Computed values

| Crystal | Symmetry | System | Functional | Remark | Result |
|---|---|---|---|---|---|
| amorphous oxide of Ga and Zn in the atomic ratio 1:1 | - | H atom (neighbours Zn at 1.57 Å (which has 3 O), Zn at 1.73 Å (4 O); nearest O at 2.55 and 2.67 Å) at an O vacancy holding one H (charge -1; as H on metal; the missing O was bonded to 1 Ga and 2 Zn; nearest metals Zn at 1.5 Å, Zn at 2.1 Å, Ga at 2.7 Å, Ga at 2.9 Å and Ga at 3.4 Å) | LAK on r²SCAN geometries | such values missed their lab check, which had only other elements; a learned potential made the glass; metals trap two of the electrons | ²H quadrupole coupling constant C_Q 0.085 MHz; electric field gradient asymmetry parameter 0.26 |
| NH2-terminated α-cristobalite SiO2(101) (4.9 NH2/nm²) | - | band of the N-H stretch of weakly hydrogen-bonded NH2 bonded to Hf and Si (the higher in wavenumber of 2 such; one mode per cell) at the reacting site after the step N-H* + Hf(NEtMe)4 → N-Hf(NEtMe)3* + HNEtMe, cell covering 1.6 square nanometres | PBEsol | such values missed their lab check in r2SCAN+rVV10; one of several forms of this termination; the product may have lower forms | harmonic vibrational wavenumber ν̃ 3333 cm⁻¹ |
| tetragonal P42/nmc HfO2 co-doped with V on 12.5% of cation sites and N on 6.25% of anion sites | - | zero external stress, random alloy modelled by one Hf28V4O60N4 SQS | HSE06 | not checked against measurements; the tetragonal cell is distorted, and is tetragonal only on average | computed energy band gap (counting any defect levels) 3.84 eV |
| bilayer model 2 of a-SiO2 on top of a-InGaZnO4 | - | added Al atom (bonded to 4 O at 1.74 to 1.84 Å; 6.5 Å into the amorphous InGaZnO4 from the other interface) at Al on Ga's site with added H (charge +1; 6.3 Å into the amorphous InGaZnO4 from the interface) in a stack | HSE06 | one small model of the interface; includes a wider rearrangement of the stack | ground-state IAO charge of Al 1.20 e |
| beryllium-doped germanium (Fd-3m) with a substitutional dopant concentration of 6.8×10²⁰ cm⁻³ (1.56 at.%) | - | regularly spaced neutral dopants, constrained to the pristine r2SCAN cell, no SO coupling, CBM assigned to the L point | r²SCAN | not checked against measurements | p/N_A 2 |
| amorphous oxide of In and Zn in the atomic ratio 1:5 | - | Zn atom (bonded to 4 O; 3.60 Å from the defect) at an O vacancy holding one H (charge +1; as H on metal; the missing O was bonded to 1 In and 3 Zn; nearest metals Zn at 2.0 Å, Zn at 2.2 Å, In at 2.6 Å, Zn at 2.7 Å and Zn at 3.2 Å) | r²SCAN | not checked against measurements; a learned potential made the glass; without the cell's charged background, about 0.2 eV higher per unit of positive charge; with the core hole its sign may differ | Zn 1s binding energy shift in the initial-state approximation, relative to the Zn mean in the pristine film -0.14 eV; initial-state chemical shift of the Zn 1s XPS binding energy from the same atom's defect-free value 0.09 eV |
| Si nitride Si-N bond cleavage by H2PO4⁻ (Si(NH2)2(OH)-NH2 cluster, aqueous phase) | - | with 3 extra explicit water molecules and 1 M etchant, via an associative route | r²SCAN-D4/SMD//B3LYP-D4 | this method missed its lab check; the change with temperature is unreliable; ωB97M-V's Si-N barriers are far below those from measured etch rates | lg(k/s⁻¹) per bond from Eyring theory at 80 °C and c(etchant) = 1 mol/L 8.9; lg(k/s⁻¹) per bond from Eyring theory at 160 °C and c(etchant) = 1 mol/L 7.9 |
| α-Ga2O3 | R-3c | F on O's site, charge +1 | r²SCAN + T-matrix | not checked against measurements; the defect's scattering is probably a little low; a charged defect's resonance can depend on the cell's size | frequency of the lowest phonon-scattering resonance, sharp or broad, determined from scattering phase shifts 6.7 THz |
| otherwise H-covered Ge(001)-2×1 | - | reaction Cl* + H* → HCl(g) (recombinative desorption) at facing atoms of two dimer rows (Ge-Cl and Ge-H), 2.56 nm² cell | r²SCAN+rVV10 | not checked against measurements; a state with two lone dangling bonds may have a lower, spin-polarized form | ΔE to the non-interacting products (reaction energy) 2.39 eV |
| reaction MoH2Cp2* → MoH2(cyclo[CCHCHCHCH])(Cp)* + H* on Si-terminated tetragonal MoSi2(112) precovered with 4.8 I per nm² | - | 1.65 nm² of surface per periodic cell | rev-vdW-DF2 | this method missed its lab check on clean surfaces' barriers; the surface itself rearranges; the layer rearranges into a higher form than its reference, and a lower one may exist; any barrier to entering the layer is left out | TS energy vs. gas-phase reactant 0.04 eV |
| Si-doped rocksalt Zn0.67Mg0.33O with Si on 4.17% of cation sites and charge-compensating cation vacancies on 4.17% | - | zero external stress, random alloy modelled by one Zn28Mg16Si2O48 SQS | r²SCAN+rVV10 | not checked against measurements | unit-cell parameter a 4.217 Å |
| the reaction MoO2Cl2* → MoO2Cl* + Cl* on Mo(321) precovered with 7.2 CH3 per nm² | - | 1.11 nm² cell | harmonic transition-state theory on RPBE//rev-vdW-DF2 | the layer rearranges into a higher form than its reference, and a lower one may exist; the barrier may be too high, as the path starts above the reactants' lowest state; the search may have missed a lower arrangement of the layer; no saddle was found on the path; may be too fast, as any rise to the separated fragments isn't counted | base-10 logarithm of the forward reaction rate constant in s⁻¹ at 200 °C 7.0; base-10 logarithm of the forward reaction rate constant in s⁻¹ at 300 °C 8.2; base-10 logarithm of the forward reaction rate constant in s⁻¹ at 400 °C 9.1 |